Computed values

With PBEsol, we obtain for WRhNi6 [I4/mmm] a density of states within about 0.2 eV of the Fermi level of 1.137 states/eV per atom, a spin polarisation near the Fermi level of -18.07 %, a shear modulus (Hill average) of 109.0 GPa, a Young's modulus (Hill average) of 285.8 GPa, an elastic constant C11 of 370.5 GPa and an elastic constant C12 of 193.1 GPa.
Calculations on the (11-20) surface of HfZr2N [R-3m] (4.8 Å film) with LDA yield a density of states within about 0.2 eV of the Fermi level of 1.117 states/eV per atom.
Calculations on a (100) slab of NiIn3 [P42/mnm, No. 136] (film thickness 16.9 Å) with r²SCAN yield a density of states within about 0.2 eV of the Fermi level of 0.460 states/eV per atom.
Calculations on a thin (001)-oriented layer of LaIrGe2 (thickness of about 9 Å, with substitution of the outermost Ir by Pt) with BLYP yield a density of states within about 0.2 eV of the Fermi level of 0.470 states/eV per atom.
Calculations on BaPtAl2 [Cmcm, No. 63] with HSE06 yield a density of states within about 0.2 eV of the Fermi level of 0.448 states/eV per atom.
Calculations on Ti2Ni2Al [P4/mbm, No. 127] with MS-B86bl yield a density of states within about 0.2 eV of the Fermi level of 0.587 states/eV per atom.
Calculations on a (001) slab of Mg5In6Al [Immm, No. 71] (film thickness 20.4 Å) with BEEF-vdW yield a density of states within about 0.2 eV of the Fermi level of 0.425 states/eV per atom.
With r2SCAN+SOC, we obtain for a (100) slab of TaNbPd [P4/nmm, No. 129] (film thickness 4.9 Å) a density of states within about 0.2 eV of the Fermi level of 1.032 states/eV per atom.
With r2SCAN+rVV10, we obtain for a two-dimensional (2D) nanosheet of Mn2SSe2 [R-3m, No. 166] (layer count 2) a density of states within about 0.2 eV of the Fermi level of 0.251 states/eV per atom, a spin polarisation near the Fermi level of 99.96 %, a largest spin moment on one atom of 4.019 μB and an orbital moment of the most magnetic element of 0.014 μB.
With HSE12s, we obtain for Ir4Rh [R-3m, No. 166] a density of states within about 0.2 eV of the Fermi level of 0.755 states/eV per atom.
With GAM, we obtain for the (100) surface of Y3Te2Se [I4/mmm] (8.4 Å film) a density of states within about 0.2 eV of the Fermi level of 0.751 states/eV per atom.
With LDA, we obtain for a (010) slab of TiTaAl2C4 [C2/m, No. 12] (film thickness 7.7 Å) a density of states within about 0.2 eV of the Fermi level of 0.342 states/eV per atom.
Calculations on a (010) slab of Ti3V [Cmcm, No. 63] (film thickness 8.4 Å) with r²SCAN yield a density of states within about 0.2 eV of the Fermi level of 1.187 states/eV per atom.
With PBEsol, we obtain for a (11-20) slab of LaZnAsN [R3m, No. 160] (film thickness 7.9 Å) a density of states within about 0.2 eV of the Fermi level of 0.677 states/eV per atom.
With r²SCAN, we obtain for a (110) slab of BaMg3Ga2 [C2/m, No. 12] (film thickness 8.8 Å) a density of states within about 0.2 eV of the Fermi level of 0.602 states/eV per atom.
Calculations on Ti3Ru3Ni2Al2 [Amm2, No. 38] with HSEsol yield a density of states within about 0.2 eV of the Fermi level of 0.376 states/eV per atom.
With PBEsol, we obtain for a thin (010)-oriented layer of HfIn2 (thickness of about 14 Å, with substitution of the outermost In by Al) a density of states within about 0.2 eV of the Fermi level of 0.423 states/eV per atom.
With r²SCAN, we obtain for the (100) surface of Pd4Au5 [I4/mmm] (8.5 Å film) a density of states within about 0.2 eV of the Fermi level of 0.750 states/eV per atom.
With BEEF-vdW, we obtain for a (101) slab of Tb2BiO2 [I4/mmm, No. 139] (film thickness 3.7 Å) a density of states within about 0.2 eV of the Fermi level of 1.648 states/eV per atom, a spin polarisation near the Fermi level of -78.09 % and a largest spin moment on one atom of 5.720 μB.
With PBEsol, we obtain for a (001) slab of FeRh2Al8 [Immm, No. 71] (film thickness 10.7 Å) (remark: not the ground state; doubtful) a density of states within about 0.2 eV of the Fermi level of 0.295 states/eV per atom.
Calculations on a (110) film of CaLaS2 (about 12 Å thick ({100} on the underlying cubic axes), with Mg for the outermost Ca) with PBEsol+SOC yield a density of states within about 0.2 eV of the Fermi level of 0.408 states/eV per atom.
Calculations on V5Al2 [C2/m] with OFR2 yield a density of states within about 0.2 eV of the Fermi level of 1.104 states/eV per atom.
With r2SCAN+SOC, we obtain for a (100) slab of BaPd2SnSb [P4/nmm, No. 129] (film thickness 9.3 Å) a density of states within about 0.2 eV of the Fermi level of 0.637 states/eV per atom.
Calculations on a (001) slab of Ti2AlO5 [Cmcm, No. 63] (film thickness 19.3 Å) with BLYP+U yield a density of states within about 0.2 eV of the Fermi level of 0.447 states/eV per atom.